First-principles data

Compound & Space group & Case & Functional & Remark & Result \\
\hline
Ca3Hf2TaN6 (calcium hafnium tantalum nitride) & #12 & - & PET-OMat-S (machine-learned potential) & - & lowest optical phonon frequency at Γ (imaginary shown as negative) 84.38 cm⁻¹ \\
cinnabar CdTe & #152 & phosphorus substituting for cadmium (PCd), 1 in 12 & LDA & doubtful & total spin moment m_s of the cell 0.323 μB; largest single-site spin moment (m_max) 0.058 μB \\
Ti5Sn3 intermetallic & #193 & gold substituting for tin (AuSn), 1 in 12 & GGA-PBEsol & - & DOS within ~0.4 eV of E_F 0.941 states/eV per atom \\
Cu2CoSiO5 & #12 & - & GGA-PBEsol & doubtful: the moment doesn't fit the electron count, so bands are partly filled on this k-mesh & DOS within ~0.4 eV of E_F 0.485 states/eV per atom; near-E_F spin polarization -43.30 %; largest single-site spin moment (m_max) 2.534 μB \\
K2CuNbS4 (potassium copper niobium sulfide) & #70 & lead substituting for copper (PbCu), 1 in 4 & r²SCAN & - & ΔE_sub 1.9 eV \\
Ba2GaSnAs (barium gallium tin arsenide) & #11 & (100)-oriented surface, 22.6 Å film & LDA & doubtful: it includes the strain energy of another functional's geometry & surface energy σ 0.4 J/m^2 \\
MoOCl4 & #79 & - & r2SCAN+rVV10 & - & cell volume per atom 23 Å^3/atom \\
Cu2SnS3 (copper tin sulfide) & - & (010) surface slab, about 11 Å thick (on the ordered crystal's own axes), with Se for the outermost S & HSE06 & - & ionization potential 5.1 eV \\